DFT results

## a free-standing (111) film of 2 cation layers cut from monoclinic (P21/c) Hf0.5Zr0.5O2, Hf and Zr in alternate planes, bare
HSE06 on r2SCAN+rVV10 geometries results
remark: not checked against measurements
specific surface energy (mean of both faces): 1.27 J m-2
energy with respect to the bulk monoclinic (P21/c) phase: 969.6 meV per cation
magnitude of the vacuum-level offset between the two faces: 0.02 eV

## a free-standing (010) film of 6 cation layers cut from monoclinic (P21/c) ZrO2, with 2 × (O replaced by 2 F) on each face per 27 Å² cell
PBEsol on r2SCAN+rVV10 geometries results
remark: not checked against measurements
specific surface energy (mean of both faces, relative to the crystal and free HF and H2O at 0 K): -1.02 J m-2
ΔE vs. bulk m-phase (P21/c) and free HF and H2O at 0 K: -285.7 meV per cation
surface reaction energy for HF on the bare film, per O swapped for 2 F with H2O eliminated (negative if downhill): -1.970 eV
magnitude of the vacuum-level offset between the two faces: 0.00 eV

## free-standing HfO2 slab (parent phase: non-polar orthorhombic Pbcn, orientation: (011), cation layers: 8), indexed on a 4.9 × 5.7 × 5.2 Å cell, bare
r2SCAN on r2SCAN+rVV10 geometries results
remark: not checked against measurements
specific surface energy (mean of both faces): 1.86 J m-2
energy with respect to the bulk monoclinic (P21/c) phase: 641.1 meV per cation
parent bulk phase energy with the monoclinic (P21/c) bulk set to zero: 92.7 meV per cation
magnitude of the vacuum-level offset between the two faces: 0.00 eV

## Ni2Si in Pnma, (110) surface, outer planes as cut: Ni/Ni/Ni/Ni at depths of 0.0/0.4/0.6/1.0 Å, axes: 5.0 × 3.7 × 7.0 Å
RPBE//rev-vdW-DF2 results
remark: not checked against measurements
specific surface energy (at mid-range chemical potentials): 2.07 J m-2